amorphous form of InGaZnO₄, In atom (bonded to 5 O; 3.46 Å from the defect) at an O vacancy (charge +2; the missing O was bonded to 2 Ga and 1 Zn; nearest metals Ga at 2.3 Å, Zn at 2.4 Å, Ga at 2.4 Å, Ga at 3.1 Å and In at 3.5 Å) | r2SCAN (remark: not checked against measurements; a learned potential made the glass; without the cell's charged background, about 0.2 eV higher per unit of positive charge; with the core hole its sign may differ) | initial-state ΔBE(In 1s) vs. the In mean in the defect-free film: -0.22 eV | initial-state contribution to the In 1s binding energy shift, referenced to the same atom with no defect present: 0.01 eV